Computed values

[r²SCAN+rVV10] thallium tin triiodide (space group #62), In_Sn defect: spectral width of the emission at room temperature = 0.41 eV, Huang–Rhys parameter S of the defect center = 47.1